First-principles data

ordered Hg₀.₅Cd₀.₅Se (Cm, no. 8), (3 0 1̄) facet, HgCdSe₂-terminated, with HgCdSe₂ beneath, from the bulk band edges
functional: HSE
ionization potential: 6.0 eV

Ba₄Nb₂O₉ (P3̄m1, no. 164), (011̄2) facet, terminated by half a plane of O, with Nb beneath, from the bulk band edges
functional: r²SCAN
ionization potential: 5.0 eV

MgCrO4 (Cmcm), O vacancy, site 8f at 0 0.25 0.04
functional: DD-RSH-CAM
remark: further charges may be stable
(+2/+1) defect level above the top of the valence band: 1.42 eV
(+2/+1) defect level below the bottom of the conduction band: 4.22 eV
(+1/0) defect level above the top of the valence band: 3.78 eV
(+1/0) defect level below the bottom of the conduction band: 1.86 eV

Y₂FeCo (R3m, no. 160)
functional: r2SCAN+rVV10
V/N: 22 Å³/atom

6H-perovskite Ba₃LaRu₂O₉, (101̄0) facet, terminated by half a plane of Ba₂La₂, with O beneath
functional: r²SCAN
computed E_g(surface): 0.37 eV

CsMnI₃ (P6₃/mmc, no. 194), (101̄0) facet, CsI-terminated, with 2 I beneath, from the bulk band edges
functional: HSE
ionization potential: 5.7 eV

AgAl₃As₂Te₂ (P4̄m2, no. 115), As_Te defect
functional: r2SCAN+rVV10 with HSE06 band edges
number of unpaired electrons (q = 0): 1
number of unpaired electrons (q = -1): 0.00

NZP-type SrZr₄(PO₄)₆
functional: r²SCAN
formation energy from the elements: -3.0 eV atom⁻¹

AgZn₃InS₅ (P1, no. 1), V_Zn defect, crystallographic site 1a located at 0.5, 0.34, 0.01
functional: r2SCAN with HSE06 band edges
remark: further charges may be stable
number of unpaired electrons (q = +2): 0.00
number of unpaired electrons (q = 0): 0.00
number of unpaired electrons (q = -1): 1
number of unpaired electrons (q = -2): 0.00

SnTe₂S₆ (C2/m, no. 12), (1 0 0) facet, Te-terminated, with 2 S beneath, from the bulk band edges
functional: HSE
electron affinity χ: 4.4 eV

SrMgP₃O₂N₅ (P2₁/c, no. 14), (1 0 2̄) facet, PN-terminated, with O beneath
functional: r²SCAN
surface energy γ: 1.5 J/m^2

Cd4Te2SeS (I-42m), In on Cd's site
functional: r2SCAN+rVV10 with HSE06 band edges
(+1/0) defect level above the top of the valence band: 1.36 eV
(+1/0) defect level below the bottom of the conduction band: 0.01 eV